Calculated properties

- epsilon-FeSi (P213), As substituting for Si, 1 in 16: PET-OMat-S (machine-learned potential) substitution energy 1.15 eV
- Ga₆NbTa (P4/mmm), Cd on the Ga site (next to 8 Ga and 4 Ta), 1 in 24: PET-MAD-S 1.6 (machine-learned potential) substitution energy 1.13 eV
- Ge2Si (Pmn21), Sb substituting for Ge (next to 3 Ge and 1 Si), 1 in 16: PBEsol (remark: doubtful: it includes the strain energy of another functional's geometry) substitution energy 0.95 eV
- cubic Si₃N₄, In on the Si site (6-fold site), 1 in 12: MACE-MPA-0 (machine-learned potential) substitution energy 5.37 eV
- SrHBr (P4/nmm), Te substituting for Br, 1 in 16: rVV10 (remark: doubtful: it includes the strain energy of another functional's geometry) substitution energy 3.31 eV
- In₅Ta₆ (P6₃/mmc), Ag on the In site (next to 9 Ta), 1 in 20: PET-OMAD-S (machine-learned potential) substitution energy 0.81 eV
- Al₃GaN₄ (P4̄2m), Pb on the Ga site, under -3% of biaxial strain in the (001) plane, 1 in 4: PBE (remark: doubtful: it includes the strain energy of another functional's geometry) substitution energy 5.01 eV
- zinc-blende SiC, N on the C site, 1 in 16: PBEsol substitution energy -0.92 eV
- SiGe₇ (Amm2), B on the Ge site (site 2 of 5), 1 in 28: vdW-DF-cx (remark: doubtful: it includes the strain energy of another functional's geometry) substitution energy 0.75 eV
- SnZnP₂ (P4̄m2), Si on the P site, 1 in 16: SevenNet-l3i5 (machine-learned potential) substitution energy 1.13 eV
- CrNbN (P4/nmm), Mn on the Cr site, 1 in 8: PBE (remark: doubtful) substitution energy 0.19 eV
- andalusite (Al₂SiO₅), Ge on the Al site (6-fold site), 1 in 8: PBEsol substitution energy 5.63 eV